DFT results

Crystal & Symmetry & System & Functional & Remark & Result \\
\hline
Hf3GeO8 & P2/m & yttrium substitutional on hafnium (site 1 of 2), 1 of 6 replaced & DSH & - & calculated HOMO-LUMO gap 4.092 eV; net magnetic moment of the simulation cell (spin only) 1 μB; largest local spin magnetic moment μ_spin 0.899 μB \\
SiSn & Imm2 & neutral Sn vacancy (site 3 of 5), 30-atom cell & vdW-DF-cx & - & calculated HOMO-LUMO gap 0.000 eV \\
In2Bi2Se5 & P-3m1 & - & vdW-DF3-opt1 & - & calculated HOMO-LUMO gap 0.000 eV \\
Cs2NiCl5 & I4mm & neutral vacant chlorine site (site 1 of 2), supercell size: 32 atoms & DFT-HSE06 & - & calculated HOMO-LUMO gap 1.016 eV; net magnetic moment of the simulation cell (spin only) 3 μB; largest local spin magnetic moment μ_spin 0.994 μB \\
LaScNiS3 & P2_1/m & neutral vacant sulfur site (6-fold site), supercell size: 24 atoms & mBEEF & - & calculated HOMO-LUMO gap 0.000 eV \\
Ta2Ru3Si2 & R3m & neutral Si vacancy (11-fold site), 28-atom cell & TPSS & - & calculated HOMO-LUMO gap 0.000 eV \\
TiAl2Cl8 & C2/c & niobium substitutional on titanium, 1 of 4 replaced & rVV10 & - & calculated HOMO-LUMO gap 0.459 eV \\
CdIn2O4 & I41/amd & Co substituting for Cd, 1 in 4 & DD-PBE0 & - & calculated HOMO-LUMO gap 2.272 eV; net magnetic moment of the simulation cell (spin only) 3 μB; largest local spin magnetic moment μ_spin 2.658 μB \\
GeSb4Se4 & P-3m1 & - & rVV10 & - & calculated HOMO-LUMO gap 0.000 eV \\
Cu3P2O8 & R3 & antimony substitutional on phosphorus (site 2 of 2), 1 of 4 replaced & HSEsol & not the ground state & calculated HOMO-LUMO gap 2.794 eV; net magnetic moment of the simulation cell (spin only) 6 μB; largest local spin magnetic moment μ_spin 0.760 μB \\
selenium(IV) oxide (SeO2) & Pmc2_1 & aluminum substitutional on selenium (site 2 of 2), 1 of 8 replaced & CAM-B3LYP & - & calculated HOMO-LUMO gap 6.520 eV; net magnetic moment of the simulation cell (spin only) 1 μB; largest local spin magnetic moment μ_spin 0.711 μB \\
NaH4AsO5 & P2_1/m & nitrogen substitutional on oxygen (next to 1 As and 3 H), x_N = 10% & DFT-HSE06 & - & calculated HOMO-LUMO gap 2.452 eV; net magnetic moment of the simulation cell (spin only) 1 μB; largest local spin magnetic moment μ_spin 0.577 μB \\